Relaxed structures from a DFT study of N on O's site next to Ti on Ga's site in Ga2O3 (C2/m); at a 3-fold site of O and a 6-fold site of Ga

They can include metastable forms, forms that only their symmetry keeps from distorting, and reference structures, such as a clean host or a free molecule. Many lattices were held, and may come from another functional. Learned potentials proposed many of the starting structures, and made any amorphous part.

A supercell with the defect (31 Ga, 1 N, 47 O and 1 Ti atoms), relaxed in r2SCAN:
80
Lattice="-7.5171 -1.5199 5.6388 -6.1283 7.5996 -0.0022 -4.7395 -7.5996 -5.6432" pbc="T T T"
O -8.835 -3.044 -5.295
Ga -6.931 -6.091 -4.602
Ga -6.949 -3.045 -4.593
O -5.025 -6.079 -4.256
O -11.153 -1.523 -4.262
Ga -4.029 -4.561 -3.978
Ga -10.162 -3.044 -3.978
Ga -10.158 -0.002 -3.979
O -7.311 -7.603 -3.436
O -7.309 -4.571 -3.444
O -7.332 -1.534 -3.446
O -9.677 -6.077 -2.212
O -9.681 -3.045 -2.208
O -3.547 -1.521 -2.217
O -9.679 -0.003 -2.206
O -9.684 3.04 -2.207
Ga -6.834 -4.568 -1.67
Ga -12.963 -3.04 -1.674
Ga -6.841 -1.515 -1.663
Ga -12.962 -0.005 -1.668
Ga -6.84 1.514 -1.664
O -11.962 -4.558 -1.385
O -5.835 -3.05 -1.39
O -11.959 -1.523 -1.383
N -5.808 0 -1.387
O -11.96 1.513 -1.375
O -5.832 3.049 -1.39
Ga -10.044 -7.596 -1.053
Ga -10.049 -4.562 -1.052
Ga -10.05 -1.524 -1.054
Ti -4.037 0 -1.109
Ga -10.051 1.516 -1.052
Ga -3.935 -3.063 -1.035
O -8.162 -4.561 -0.353
O -14.29 -3.041 -0.356
O -14.29 0.001 -0.355
O -8.171 4.567 -0.363
O -8.18 -1.534 -0.343
O -2.001 0 -0.331
O -8.18 1.537 -0.344
O -10.225 -6.073 0.342
O -10.228 -3.044 0.347
O -16.35 -1.52 0.342
O -10.224 0 0.348
O -4.086 -1.516 0.355
O -4.086 1.517 0.354
O -10.231 3.046 0.352
Ga -8.338 -3.033 1.047
Ga -8.337 0 1.047
Ga -14.469 1.525 1.042
Ga -8.337 3.038 1.045
Ga -8.318 6.087 1.037
Ga -14.473 -1.518 1.056
O -12.556 -4.566 1.376
O -6.425 -3.032 1.375
O -12.553 -1.518 1.362
O -6.432 0.003 1.4
O -12.557 1.527 1.383
O -6.423 3.039 1.37
Ga -11.566 -3.046 1.636
Ga -11.563 0.009 1.638
Ga -5.425 -1.515 1.663
Ga -5.425 1.521 1.662
Ga -11.558 3.048 1.664
O -8.706 -4.551 2.2
O -8.705 -1.517 2.215
O -14.851 0.016 2.193
O -8.709 1.52 2.205
O -8.694 4.563 2.195
O -11.06 0.002 3.423
O -11.066 3.045 3.432
O -11.065 6.082 3.431
Ga -8.208 -1.517 3.988
Ga -8.22 1.521 3.974
Ga -14.349 3.044 3.969
O -7.213 0.008 4.264
O -13.34 4.558 4.254
Ga -11.448 1.545 4.601
Ga -11.433 4.567 4.59
O -9.558 1.516 5.28

A supercell with the defect (31 Ga, 1 N, 47 O and 1 Ti atoms), relaxed in HSE06:
80
Lattice="-7.5171 -1.5199 5.6388 -6.1283 7.5996 -0.0022 -4.7395 -7.5996 -5.6432" pbc="T T T"
O -8.833 -3.046 -5.286
Ga -6.928 -6.092 -4.6
Ga -6.945 -3.044 -4.592
O -5.019 -6.079 -4.26
O -11.147 -1.524 -4.269
Ga -4.035 -4.56 -3.981
Ga -10.167 -3.044 -3.981
Ga -10.164 -0.002 -3.982
O -7.286 -7.603 -3.433
O -7.285 -4.571 -3.443
O -7.306 -1.534 -3.444
O -9.703 -6.077 -2.213
O -9.706 -3.046 -2.21
O -3.57 -1.515 -2.215
O -9.704 -0.004 -2.208
O -9.707 3.039 -2.21
Ga -6.828 -4.567 -1.668
Ga -12.958 -3.04 -1.672
Ga -6.832 -1.515 -1.66
Ga -12.955 -0.004 -1.664
Ga -6.832 1.516 -1.661
O -11.968 -4.559 -1.38
O -5.838 -3.051 -1.385
O -11.965 -1.524 -1.379
N -5.807 0 -1.377
O -11.965 1.514 -1.372
O -5.836 3.051 -1.385
Ga -10.048 -7.596 -1.055
Ga -10.053 -4.562 -1.053
Ga -10.053 -1.525 -1.056
Ti -4.048 0.001 -1.099
Ga -10.053 1.516 -1.055
Ga -3.935 -3.064 -1.038
O -8.164 -4.562 -0.364
O -14.293 -3.042 -0.367
O -8.181 -1.535 -0.353
O -14.294 0.001 -0.366
O -8.182 1.538 -0.355
O -8.174 4.568 -0.374
O -2.004 0.001 -0.338
O -10.222 -6.073 0.353
O -10.225 -3.045 0.357
O -16.347 -1.52 0.352
O -4.086 -1.511 0.363
O -10.223 0 0.358
O -4.087 1.513 0.363
O -10.228 3.047 0.36
Ga -8.334 -3.032 1.047
Ga -8.335 0 1.048
Ga -14.465 1.525 1.042
Ga -8.334 3.038 1.045
Ga -8.316 6.088 1.039
Ga -14.47 -1.519 1.058
O -12.549 -4.564 1.373
O -6.419 -3.033 1.37
O -12.548 -1.518 1.358
O -6.429 0.002 1.397
O -12.55 1.525 1.377
O -6.418 3.039 1.364
Ga -11.569 -3.044 1.637
Ga -11.567 0.007 1.639
Ga -5.433 -1.515 1.661
Ga -5.433 1.52 1.66
Ga -11.564 3.047 1.66
O -8.68 -4.551 2.201
O -8.683 -1.517 2.215
O -14.823 0.015 2.195
O -8.686 1.521 2.206
O -8.67 4.563 2.196
O -11.085 -0.003 3.425
O -11.09 3.046 3.429
O -11.09 6.083 3.429
Ga -8.206 -1.516 3.989
Ga -8.215 1.521 3.976
Ga -14.344 3.046 3.971
O -7.22 0.007 4.27
O -13.346 4.56 4.258
Ga -11.45 1.547 4.599
Ga -11.437 4.568 4.588
O -9.561 1.516 5.271

A supercell with the defect (31 Ga, 1 N, 47 O and 1 Ti atoms), relaxed in PBEsol:
80
Lattice="-7.5171 -1.5199 5.6388 -6.1283 7.5996 -0.0022 -4.7395 -7.5996 -5.6432" pbc="T T T"
O -8.836 -3.045 -5.295
Ga -6.93 -6.091 -4.599
Ga -6.948 -3.044 -4.59
O -5.023 -6.079 -4.255
O -11.151 -1.524 -4.262
Ga -4.029 -4.561 -3.976
Ga -10.163 -3.044 -3.976
Ga -10.159 -0.002 -3.978
O -7.315 -7.602 -3.436
O -7.314 -4.57 -3.444
O -7.337 -1.534 -3.445
O -9.673 -6.078 -2.212
O -9.677 -3.046 -2.207
O -3.541 -1.517 -2.216
O -9.675 -0.003 -2.206
O -9.678 3.041 -2.206
Ga -6.832 -4.566 -1.671
Ga -12.964 -3.04 -1.675
Ga -6.838 -1.511 -1.663
Ga -12.961 -0.004 -1.668
Ga -6.838 1.511 -1.665
O -11.966 -4.559 -1.385
O -5.836 -3.048 -1.391
O -11.962 -1.523 -1.384
N -5.807 0 -1.389
O -11.963 1.515 -1.375
O -5.834 3.047 -1.39
Ga -10.047 -7.596 -1.056
Ga -10.052 -4.563 -1.055
Ga -10.053 -1.525 -1.056
Ti -4.031 0 -1.112
Ga -10.053 1.517 -1.055
Ga -3.936 -3.062 -1.037
O -8.161 -4.561 -0.354
O -14.29 -3.041 -0.356
O -14.29 0.001 -0.354
O -8.171 4.568 -0.364
O -8.179 -1.534 -0.343
O -2.003 0.001 -0.332
O -8.18 1.538 -0.344
O -10.225 -6.072 0.342
O -10.228 -3.045 0.347
O -16.352 -1.52 0.342
O -10.225 -0.001 0.348
O -4.086 -1.509 0.354
O -4.086 1.511 0.353
O -10.232 3.046 0.352
Ga -8.335 -3.033 1.048
Ga -8.336 -0.001 1.049
Ga -14.467 1.525 1.043
Ga -8.335 3.038 1.047
Ga -8.318 6.088 1.04
Ga -14.472 -1.519 1.06
O -12.553 -4.565 1.378
O -6.42 -3.032 1.374
O -12.551 -1.518 1.363
O -6.43 0.002 1.398
O -12.554 1.526 1.385
O -6.42 3.038 1.37
Ga -11.565 -3.046 1.638
Ga -11.562 0.008 1.64
Ga -5.425 -1.515 1.663
Ga -5.425 1.52 1.662
Ga -11.558 3.048 1.667
O -8.709 -4.552 2.2
O -8.711 -1.517 2.215
O -14.857 0.016 2.193
O -8.715 1.52 2.205
O -8.699 4.563 2.194
O -11.055 -0.001 3.424
O -11.06 3.044 3.433
O -11.06 6.083 3.43
Ga -8.209 -1.517 3.986
Ga -8.22 1.521 3.972
Ga -14.348 3.043 3.968
O -7.217 0.007 4.263
O -13.343 4.558 4.253
Ga -11.45 1.544 4.6
Ga -11.436 4.567 4.588
O -9.559 1.514 5.281

A supercell with the defect (31 Ga, 1 N, 47 O and 1 Ti atoms), relaxed in RPBE:
80
Lattice="-7.5171 -1.5199 5.6388 -6.1283 7.5996 -0.0022 -4.7395 -7.5996 -5.6432" pbc="T T T"
O -8.847 -3.043 -5.307
Ga -6.939 -6.09 -4.592
Ga -6.957 -3.043 -4.582
O -5.032 -6.078 -4.241
O -11.159 -1.523 -4.25
Ga -4.022 -4.56 -3.973
Ga -10.156 -3.043 -3.973
Ga -10.153 -0.001 -3.975
O -7.365 -7.602 -3.43
O -7.364 -4.569 -3.438
O -7.386 -1.533 -3.438
O -9.624 -6.078 -2.218
O -9.628 -3.046 -2.213
O -3.496 -1.516 -2.22
O -9.626 -0.002 -2.212
O -9.629 3.042 -2.212
Ga -6.84 -4.565 -1.674
Ga -12.97 -3.039 -1.676
Ga -6.841 -1.509 -1.666
Ga -12.967 -0.004 -1.671
Ga -6.841 1.509 -1.668
O -11.958 -4.558 -1.398
O -5.829 -3.048 -1.404
O -11.954 -1.523 -1.401
N -5.796 0 -1.407
O -11.956 1.515 -1.388
O -5.827 3.047 -1.402
Ga -10.038 -7.597 -1.063
Ga -10.043 -4.562 -1.062
Ga -10.043 -1.524 -1.064
Ti -4.023 0 -1.119
Ga -10.043 1.517 -1.062
Ga -3.927 -3.061 -1.044
O -8.151 -4.561 -0.34
O -14.279 -3.041 -0.341
O -8.167 -1.533 -0.332
O -14.28 0.001 -0.341
O -1.998 0.001 -0.323
O -8.167 1.536 -0.333
O -8.161 4.568 -0.35
O -10.236 -6.073 0.329
O -10.238 -3.044 0.334
O -16.362 -1.519 0.329
O -4.096 -1.511 0.341
O -10.235 -0.001 0.335
O -4.096 1.512 0.34
O -10.241 3.043 0.34
Ga -8.327 6.088 1.048
Ga -8.344 -3.034 1.056
Ga -14.481 -1.518 1.068
Ga -8.344 -0.001 1.055
Ga -14.476 1.524 1.052
Ga -8.344 3.038 1.055
O -12.561 -4.565 1.393
O -6.428 -3.033 1.387
O -12.557 -1.518 1.37
O -6.436 0.002 1.409
O -12.562 1.526 1.401
O -6.427 3.039 1.383
Ga -11.559 -3.045 1.642
Ga -11.556 0.007 1.643
Ga -5.418 -1.515 1.666
Ga -5.419 1.52 1.665
Ga -11.552 3.047 1.67
O -8.76 -4.552 2.207
O -8.759 -1.517 2.22
O -14.906 0.016 2.2
O -8.762 1.519 2.211
O -8.749 4.563 2.201
O -11.009 -0.002 3.419
O -11.011 3.044 3.427
O -11.011 6.082 3.424
Ga -8.217 -1.518 3.983
Ga -8.226 1.521 3.97
Ga -14.356 3.042 3.966
O -7.21 0.006 4.25
O -13.336 4.557 4.238
Ga -11.441 1.543 4.592
Ga -11.427 4.566 4.581
O -9.548 1.515 5.294
